Calculated properties

Compound  Space group  Theory  Strain at the best simple match to Ni(111) that keeps its symmetry [%]
LaCrTeO₆  P312  r2SCAN meta-GGA  4.8